r²SCAN+rVV10 run on VSiSb (100) (P4/nmm, no. 129), slab thickness = 5.3 Å finished: magnetic moment = 0.4 μ_B/atom
BEEF-vdW run on MnSnSe4 (manganese tin selenide) (P-1, no. 2) finished: magnetic moment = 0.5 μ_B/atom
HSE06 hybrid DFT run on Ir4Co5 intermetallic (I4/mmm, no. 139), (110) surface, slab thickness = 11.0 Å finished: magnetic moment = 1.4 μ_B/atom
r2SCAN meta-GGA run on FePt3Ga intermetallic (C2/c, no. 15), (001) surface, slab thickness = 6.6 Å finished: magnetic moment = 0.8 μ_B/atom
SCAN+rVV10 run on MnFe6Al5 intermetallic (Cmmm, no. 65) (remark: doubtful) finished: magnetic moment = 0.4 μ_B/atom
DFT-LDA run on U2N3 (P-3m1), (0001) surface, 11.3 Å film finished: magnetic moment = 0.6 μ_B/atom
HSE03 run on rutile VO2 (P42/mnm), (101) surface, 4.8 Å film finished: magnetic moment = 0.3 μ_B/atom
DFT (PBEsol) run on Co3Ga intermetallic (I4/mmm, no. 139), (100) surface, slab thickness = 5.4 Å finished: magnetic moment = 1.1 μ_B/atom
r2SCAN meta-GGA run on NbFe4B2 (niobium iron boride) (Cmmm, no. 65), (100) surface, slab thickness = 8.4 Å finished: magnetic moment = 1.3 μ_B/atom
r2SCAN meta-GGA run on Co4Cu (R-3m), (0001) surface, 10.1 Å film finished: magnetic moment = 1.4 μ_B/atom
DFT (PBEsol) run on Fe2CoPt2Ni (P4mm), (110) surface, 7.5 Å film finished: magnetic moment = 1.5 μ_B/atom
DFT (PBEsol) run on U2Sb2BiAs (P-4m2, no. 115) finished: magnetic moment = 0.6 μ_B/atom
HISS run on K2Pd2CoS4 (Fmmm), (110) surface, 10.5 Å film finished: magnetic moment = 0.2 μ_B/atom
HSE12 run on MnIr2Al3 intermetallic (P4/mmm, no. 123) finished: magnetic moment = 0.6 μ_B/atom
r2SCAN meta-GGA run on Ni2MnGa (I4/mmm), (100) surface, 7.5 Å film finished: magnetic moment = 1.2 μ_B/atom
DFT (PBEsol) run on TiTa2Te4 (titanium tantalum telluride) (C2/m, no. 12), (110) surface, slab thickness = 6.9 Å finished: magnetic moment = 0.2 μ_B/atom